Calculated properties

With HSE06, we obtain for interstitial H near the interface of GeO2 on Ge(110) (1.3 Å into the amorphous GeO2 from interface 2, bonded to 1 O at charge +1, bonded to 1 O at charge -1, Fermi level at the VBM of Ge, against H2 molecules) (remark: one site in one model; the H stays a proton, with its electrons on the stack's own atoms; its depth differs with its charge; not checked against measurements) a formation energy of the -1 charge state of 1.34 eV.

With rev-vdW-DF2, we obtain for cyclo[CH(SiI)CHCHCHCH]* on Si/Ti-terminated Ti₅Si₃(0001) (remark: this method missed its lab check; the program warned about an electronic state; some starts fell apart, so it may be short-lived) a reaction energy of formation from gaseous HI, SiH₄, CH₄ and H₂ of 2.60 eV.

Calculations on interstitial O near the interface of amorphous ZrO2 on amorphous Al2O3 (0.2 Å into the amorphous Al2O3 from interface 2, bonded to 1 Al + 1 O + 2 Zr at charge 0, bonded to 1 Al + 2 Zr at charge -2, Fermi level at the VBM of amorphous ZrO2, against O2 molecules) with r2SCAN (remark: one site in one model; not converged with the cell's size; not checked against measurements) yield a formation energy of the -2 charge state of 3.20 eV.

With HSE06, we obtain for V_Ga near the SiO₂/GaN interface on the polar faces of GaN (0.6 Å into the GaN from interface 1, the Ga face, (0001), of GaN against SiO2, at a site bonded to 3 N + 1 O, Fermi level at the VBM of GaN, against α-Ga) (remark: one site in one model; includes a wider rearrangement of the stack; not converged with the cell's size; a hybrid's energy for a metal is a doubtful reference; not checked against measurements) a formation energy of the +3 charge state of 0.85 eV.

With HSE06+D3(BJ), we obtain for an O vacancy near the a-HfO₂/monolayer-WSe₂ interface (depth 5.2 Å in a-HfO₂ from interface 1, 4-fold Hf-coordinated site, E_F = E_V(1L-WSe₂), O₂ molecule as reference) (remark: one site in one model; not checked against measurements) a formation energy of the +1 charge state of 5.05 eV and a formation energy of the 0 charge state of 6.21 eV.

With r2SCAN, we obtain for Ga on Si's site near the interface of SiO2 on Si(001) (model 3) (1.6 Å into the amorphous SiO2 from interface 2, at a site bonded to 4 O, Fermi level at the VBM of Si, against α-Ga and Si) (remark: one site in one model; not checked against measurements) a formation energy of the -1 charge state of 3.27 eV.

Calculations on SiH₂N(C(CH₃)(NCH₃))(CH₃) on Co/Si-terminated CoSi₂(110) with rev-vdW-DF2 (remark: this method missed its lab check) yield a reaction energy of formation from gaseous CH₄, NH₃, SiH₄ and H₂ of 2.08 eV.

Calculations on SiI adsorbed on Si-terminated NiSi₂(111) with 15.6 × 10¹⁴ atoms/cm² of predeposited Si (slab cell with a surface area of 1.15 nm²) with rev-vdW-DF2 (remark: this method missed its lab check on clean surfaces; the surface itself rearranges) yield a formation energy E_f with respect to gaseous SiH₄, HI and H₂ of -0.64 eV and an adsorption energy difference from the bare surface (positive if weaker) of 0.47 eV.

With optB88-vdW//rev-vdW-DF2, we obtain for HCO adsorbed on a Rh(111) slab already carrying 2.5 Me-amd per nm² (1.57 nm² cell, Me-amd: N,N'-dimethylacetamidinate) (remark: the same calculation in rev-vdW-DF2 missed its lab check on clean surfaces) a formation energy E_f with respect to gaseous CH₄, H₂O and H₂ of 1.02 eV.

With RPBE//rev-vdW-DF2, we obtain for iPr-amd adsorbed on Al/Cu-terminated θ-CuAl2(101) (iPr-amd: N,N'-diisopropylacetamidinate) (remark: the same calculation in rev-vdW-DF2 missed its lab check) a formation energy E_f with respect to gaseous CH₄, NH₃ and H₂ of 8.27 eV.

With RPBE//rev-vdW-DF2, we obtain for the SiH₃SiHSiH₃ adsorbate on a Sc/Si-terminated ScSi(010) slab (bulk axes c < a < b) (remark: the same calculation in rev-vdW-DF2 missed its lab check) an E_f (vs. SiH₄(g), H₂(g)) of -0.79 eV.

Calculations on interstitial O near the interfaces of the HfO₂/SiO₂/Si(110) structure (4.0 Å into the amorphous HfO2 from interface 3, the second interface of SiO2 with HfO2, bonded to 2 Hf + 1 O at charge 0, bonded to 3 Hf at charge -2, Fermi level at the VBM of Si, against O2 molecules) with HSE06 (remark: one site in one model; not checked against measurements) yield a formation energy of the 0 charge state of 0.59 eV.

With HSE06+D3(BJ), we obtain for the Mo_Al substitutional defect near the interface of amorphous Al₂O₃ on 1L MoS₂ (2.3 Å into the amorphous Al2O3 from interface 1, at a site bonded to 4 O, Fermi level at the VBM of monolayer MoS2, against bcc Mo and fcc Al) (remark: one site in one model; includes a wider rearrangement of the stack; not converged with the cell's size; a hybrid's energy for a metal is a doubtful reference; not checked against measurements) a formation energy of the +3 charge state of 1.68 eV and a formation energy of the +2 charge state of 2.20 eV.

With HSE06, we obtain for the SiO₂/4H-SiC(112̄0) interface with one nearby Si atom replaced by C (2.1 Å into the amorphous SiO2 from interface 2, at a site bonded to 4 O, Fermi level at the VBM of 4H-SiC, against graphite and Si) (remark: one site in one model; includes a wider rearrangement of the stack; involves a charge that breaks a bond of the interface's own; not checked against measurements) a formation energy of the -1 charge state of 8.91 eV.

With HSE06 (relaxed in HSE06), we obtain for interstitial H in amorphous Ga-Sn-O with an Ga/Sn atomic ratio of 1/1 (mean over sites, E_F = E_c, versus ½H₂) (remark: a learned potential made the glass; not checked against measurements; some of its traps are shallow in r2SCAN, and may ionise in a larger cell) an energy required to form the defect in charge state -1 of -0.01 eV.

With r2SCAN+rVV10//rev-vdW-DF2, we obtain for adsorbed SiH₃ on tetragonal WSi₂(112) (Si termination, 12.9 O/nm² preadsorbed) (slab cell with a surface area of 1.24 nm²) (remark: the same calculation in rev-vdW-DF2 missed its lab check on clean surfaces; the surface itself rearranges; may include a further rebuilding of the surface) an E_f (vs. SiH₄(g), H₂(g)) of -0.19 eV.

With optB88-vdW//rev-vdW-DF2, we obtain for SiH₃SiH₂/Ir(111) precovered with hfac at a density of 1.9 nm⁻² (1.61 nm² cell, hfac: hexafluoroacetylacetonate) (remark: the same calculation in rev-vdW-DF2 missed its lab check on clean surfaces; an adsorbed state may be short-lived; only a state on top of the layer, and a chemisorbed one may have been missed) an E_f (vs. SiH₄(g), H₂(g)) of 1.40 eV.

With optB88-vdW//rev-vdW-DF2, we obtain for cyclo[CCHCHCHCHCH]* on Al/Ru-terminated RuAl(110) (remark: the same calculation in rev-vdW-DF2 missed its lab check) an E_f (vs. CH₄(g), H₂(g)) of 5.71 eV.

Calculations on interstitial carbon near the 4H-SiC(0001)/Al₂O₃ interface (4.0 Å into the amorphous Al2O3 from interface 2, the C face, (000-1), of 4H-SiC against Al2O3, bonded to 1 Al + 2 O at charge +2, bonded to 5 Al at charge -4, Fermi level at the VBM of 4H-SiC, against graphite) with HISS (remark: one site in one model; includes a wider rearrangement of the stack; not converged with the cell's size; its depth differs with its charge; not checked against measurements) yield a formation energy of the -1 charge state of 6.48 eV.

With r2SCAN+rVV10//rev-vdW-DF2, we obtain for CH₃O on Cp-precovered Mo(321) (2.4 Cp/nm²) (slab cell with a surface area of 1.67 nm²) (remark: the same calculation in rev-vdW-DF2 missed its lab check on clean surfaces; the layer has a lower arrangement that the search missed) a formation energy E_f with respect to gaseous CH₄, H₂O and H₂ of -0.51 eV.

With HISS, we obtain for interstitial H in amorphous In-Mg-O with an In/Mg atomic ratio of 5/1 (mean over sites, E_F = E_c, versus ½H₂) (remark: a learned potential made the glass; not checked against measurements; some of its traps are shallow in r2SCAN, and may ionise in a larger cell) an energy required to form the defect in charge state -1 of 0.76 eV.

Calculations on an Al vacancy near the interface of pseudomorphic Al0.5Ga0.5N on GaN(0001) (4.1 Å into the Al0.5Ga0.5N from interface 1, the Ga face, (0001), of GaN against Al0.5Ga0.5N, at a site bonded to 4 N, Fermi level at the VBM of GaN, against fcc Al) with HSE06 (remark: one site in one model; a broken-symmetry spin state; a hybrid's energy for a metal is a doubtful reference; not checked against measurements) yield a formation energy of the +1 charge state of 8.96 eV.

With rev-vdW-DF2, we obtain for COOH adsorbed on O-precovered Ru(0001) with 5.9 O atoms per nm² (slab cell with a surface area of 1.02 nm²) (remark: this method missed its lab check on clean surfaces) a formation energy E_f with respect to gaseous H₂O, CH₄ and H₂ of 1.23 eV and an adsorption energy difference from the bare surface (positive if weaker) of 0.21 eV.

Calculations on SiH₃SiH₂SiH₂ on Co/Si-terminated CoSi(100) in the presence of preadsorbed PF₃ (4.3 × 10¹⁴ cm⁻²) (slab cell with a surface area of 1.17 nm²) with optB88-vdW//rev-vdW-DF2 (remark: the same calculation in rev-vdW-DF2 missed its lab check on clean surfaces; an adsorbed state may be short-lived) yield an E_f (vs. SiH₄(g), H₂(g)) of -0.85 eV.

With HISS, we obtain for interstitial C near the interface of amorphous Al2O3 on amorphous InGaZn4O7 (2.0 Å into the amorphous Al2O3 from interface 2, bonded to 1 Al + 2 O at charge +2, bonded to 2 Al + 1 O at charge 0, Fermi level at the VBM of amorphous InGaZn4O7, against graphite) (remark: one site in one model; not checked against measurements) a formation energy of the 0 charge state of 5.51 eV.

Calculations on cyclo-[CH₂CH₂CH₂CH₂CH] on Al-terminated NiAl(100) with optB88-vdW//rev-vdW-DF2 (remark: the same calculation in rev-vdW-DF2 missed its lab check) yield an E_f (vs. CH₄(g), H₂(g)) of 2.89 eV.

Calculations on N(CH3)2 adsorbed on Al-terminated Al3Ti(110) precovered with 8.6 C per nm² (1.4 nm² cell) with rev-vdW-DF2 (remark: this method missed its lab check on clean surfaces; the surface itself rearranges; the layer rearranges into a lower form than its reference; the layer has a lower arrangement that the search missed; may include a further rebuilding of the surface) yield a formation energy E_f with respect to gaseous CH₄, NH₃ and H₂ of -0.41 eV and an adsorption energy difference from the bare surface (positive if weaker) of -1.17 eV.

Calculations on the O-covered (14.3 atoms/nm²), Al/Co-terminated CoAl(110) surface with one N adatom added (slab cell with a surface area of 0.91 nm²) with rev-vdW-DF2 (remark: this method missed its lab check on clean surfaces; the surface itself rearranges; the layer rearranges into a lower form than its reference; an adsorbed state may be short-lived; may include a further rebuilding of the surface; the layer is metastable) yield an E_f (vs. NH₃(g), H₂(g)) of 0.34 eV and an adsorption energy difference from the bare surface (positive if weaker) of 0.30 eV.

With HISS, we obtain for near-interface N_O in an a-HfO₂/a-In₃GaZn₂O₈ stack (2.6 Å into the amorphous In3GaZn2O8 from interface 1, at a site bonded to 3 In + 1 Zn, Fermi level at the VBM of amorphous In3GaZn2O8, against N2 molecules and O2 molecules) (remark: one site in one model; includes a wider rearrangement of the stack; not checked against measurements) a formation energy of the +2 charge state of 0.88 eV and a formation energy of the +1 charge state of 2.86 eV.

Calculations on a neutral vacancy on the Ni sublattice in Al₃Ni₂ [P3̄m1] with PBEsol on r2SCAN geometries (remark: not checked against measurements) yield an E_f (bulk Ni reference) of 2.05 eV.

Calculations on interstitial H near the interface of Al2O3 on Ge(001) (0.7 Å into the amorphous Al2O3 from interface 1, the upper (001) face of Ge against Al2O3, bonded to 1 O at charge +1, bonded to 1 O at charge -1, Fermi level at the VBM of Ge, against H2 molecules) with HSE06 (remark: one site in one model; includes a wider rearrangement of the stack; the H stays a proton, with its electrons on the stack's own atoms; its depth differs with its charge; not checked against measurements) yield a formation energy of the -1 charge state of -0.92 eV.

With r2SCAN, we obtain for interstitial F in amorphous Ga-Zn oxide (Ga:Zn = 1:2) (at a site where it rests at charge -1 as a fluoride ion, with F bonded to Zn at 2.04 Å, Zn at 2.11 Å, Zn at 2.14 Å, Fermi level at the conduction band minimum, against ½F2) (remark: a learned potential made the glass; not checked against measurements; one site in one model) an energy required to form the defect in charge state -1 of -3.46 eV.